Simulation summary

LiBSe2 (P3m1) (at the lattice parameters of LiBS2) was studied in DFT-LDA, where its average nearest-neighbour interatomic distance equals 2.006 Å and its average distance from the Se site to the atoms in its nearest-neighbour shell equals 2.033 Å.
Within DFT (PBEsol), lanthanum yttrium oxide (P-3m1) (+3% biaxial strain parallel to (0001), zero out-of-plane strain) is found to have an average nearest-neighbour interatomic distance of 2.362 Å, a d_min(O–first shell) of 2.228 Å and a d_max from O to its first coordination shell of 3.153 Å.
CuSn8Sb (C222) (on the lattice of AuSn8Sb) was studied in DFT (PBEsol), where its average nearest-neighbour interatomic distance equals 2.820 Å and its ⟨dNN⟩ (Cu site, 8-fold coordination) equals 2.787 Å.
Al3As2Sb (P3m1) (ε = +1.5% along [0001], all other strain components zero) was studied in DFT (PBEsol), where its average nearest-neighbour interatomic distance equals 2.510 Å, its d_min(As–first shell) equals 2.483 Å and its d_max from As to its first coordination shell equals 2.514 Å.
Ti2CSn MAX phase (+2.25% [11-20]/[1-100] shear strain) was studied in DFT (r2SCAN), where its average nearest-neighbour interatomic distance equals 2.333 Å, its d_min(Ti–first shell) equals 2.128 Å and its d_max from Ti to its first coordination shell equals 2.157 Å.
Zr2CN (R-3m) (at the lattice parameters of Ti2CN) was studied in DFT-LDA, where its average nearest-neighbour interatomic distance equals 2.109 Å and its ⟨dNN⟩ (Zr site, 6-fold coordination) equals 2.110 Å.
Within DFT (PBEsol), L12 NiAu3 (Pm-3m) (+3% uniaxial strain along [110], other dimensions held) is found to have an average nearest-neighbour interatomic distance of 2.807 Å, a d_min(Au–first shell) of 2.807 Å and a d_max from Au to its first coordination shell of 2.892 Å.
Within DFT (PBEsol), STO (R3m) (at the lattice parameters of BaTiO3) is found to have an average nearest-neighbour interatomic distance of 2.038 Å and a ⟨dNN⟩ (Sr site, 12-fold coordination) of 2.825 Å.
Within DFT (PBEsol), aluminum arsenide (Fm-3m) (at the lattice parameters of AlP) is found to have an average nearest-neighbour interatomic distance of 2.517 Å and a ⟨dNN⟩ (As site, 6-fold coordination) of 2.517 Å.
WMoO6 (Cmcm) (Cmcm order with 100% unlike pairs) was studied in DFT (PBE) (remark: doubtful: the cells may differ in a second way, such as a distortion that only some of them made, so their differences needn't come from the stated change), where its average nearest-neighbour interatomic distance equals 1.819 Å.
Within DFT (PBE), rutile stannic oxide (P4_2/mnm) (+1.5% biaxial strain parallel to (001), zero out-of-plane strain) is found to have an average nearest-neighbour interatomic distance of 2.101 Å, a d_min(Sn–first shell) of 2.101 Å and a d_max from Sn to its first coordination shell of 2.131 Å.
Within PBE+D3(BJ), SbVCl4I4 (Pmmm) (+1.5% [100]/[001] shear strain) is found to have an average nearest-neighbour interatomic distance of 2.557 Å, a d_min(I–first shell) of 2.744 Å and a d_max from I to its first coordination shell of 2.973 Å.
Within DFT (PBEsol), TiNbCo6 (P-6m2) (+2.25% shear strain between [0001] and [1-100]) is found to have an average nearest-neighbour interatomic distance of 2.434 Å, a d_min(Ti–first shell) of 2.509 Å and a d_max from Ti to its first coordination shell of 2.569 Å.
Within DFT (PBEsol), TiZrSi2O8 (I-4m2) (at the lattice parameters of HfZrSi2O8) is found to have an average nearest-neighbour interatomic distance of 1.724 Å and a ⟨dNN⟩ (Ti site, 8-fold coordination) of 2.150 Å.
Within DFT (r2SCAN), Hf3Zr3N4O6 (Cm) (+0.75% [001]/[100] shear strain) is found to have an average nearest-neighbour interatomic distance of 2.076 Å, a d_min(Hf–first shell) of 2.059 Å and a d_max from Hf to its first coordination shell of 2.304 Å.
pyrite-type palladium diselenide (-1.5% biaxial strain parallel to (111), zero out-of-plane strain) was studied in DFT (PBE), where its average nearest-neighbour interatomic distance equals 2.485 Å, its d_min(Se–first shell) equals 2.429 Å and its d_max from Se to its first coordination shell equals 2.609 Å.